Simulation summary

Task: estimate the r2SCAN ΔSCF result for C on Si's site next to interstitial K in alpha-quartz SiO2 (P3221) (charge +1, atom: K with 8 O at 2.39 to 3.21 Å, 1 C at 2.95 Å and 3 Si at 3.02 to 3.05 Å, part of the defect) (remark: such values missed their lab check, which had only other elements).
Answer: K 2p binding energy minus that of interstitial potassium in charge state +1 -0.15 eV, initial-state term of ΔE$_B$(K 2p) (reference: interstitial K, defect charge +1) -0.14 eV and final-state screening term in ΔE$_B$(K 2p) relative to K_i(q = +1) -0.01 eV